Calculated properties

ordered MoSe0.25S0.75Te, free-standing 2D crystal by Stillinger-Weber (force field) (remark: doubtful: the cell and its end members may not have kept one structure) -> mixing energy relative to isostructural MoSTe and MoSeTe sheets 0.362 meV atom⁻¹